atomic Cl adsorbed on Al/Ni-terminated NiAl(110) precovered with 22.4 Ni per nm², 0.94 nm² cell | rev-vdW-DF2 (remark: the surface itself rearranges; the layer rearranges into a lower form than its reference) | shortest Cl–Ni bond length between adsorbate and surface 2.19 Å